Formula & System & Method & Remark & Result \\
\hline
uncovered MgO(100) substrate & one impact of a neutral 35 eV Ar atom, at normal incidence, aiming point 0.1 Å from the highest-lying atom (O), impact line 0.09 Å from top O and 0.10 Å from Mg 2.1 Å deeper than the top, slab temperature 0 K & r2SCAN molecular dynamics & one trajectory, not a mean & largest depth attained by Ar along the inward normal from the uppermost host atom (negative above it) -0.38 Å; smallest projectile–Mg internuclear distance during the collision 2.14 Å; smallest projectile–O internuclear distance during the collision 1.51 Å \\
clean Si(100) surface with the p(2×2) buckled-dimer reconstruction & one impact of a neutral 35 eV Ar atom, normal incidence (polar angle 0°), aim point 0.1 Å from the centre of the widest inter-atomic gap at the top, impact parameters 2.00 Å to Si 1.4 Å below the top and 0.10 Å to Si 2.7 Å below the top, slab temperature 0 K & r2SCAN molecular dynamics & the slab is thin for this impact; one trajectory, not a mean & largest depth attained by Ar along the inward normal from the uppermost host atom (negative above it) 3.38 Å \\